Compound	Symmetry	Case	Theory	Result
CdZnS2	P-4m2	-3% uniaxial strain along [100]	PBE	elastic strain energy 4.661 meV atom⁻¹; applied uniaxial stress (σ > 0 for tension) -2.046 GPa
ordered ReSe0.25Te1.75	#156	-	r²SCAN	D(E) averaged from about 0.4 eV below to about 0.4 eV above EF 0.499 states/eV per atom; spin polarization around the Fermi energy 44.65 %; largest atomic spin magnetic moment 0.981 μ_B